{"compound": "6H-SiC", "space_group": "P63mc", "system": "started as P63mc (form 2)", "method": "PBEsol", "relative energy E_rel (reference: P3m1 structure) [meV per atom]": -0.15}